{"formula": "AsLi2S4Tl", "sg": "I-42m", "case": "+1.5% biaxial strain in the (100) plane, other dimensions held", "xc": "r2SCAN", "mean electron effective mass [m_e]": 0.93}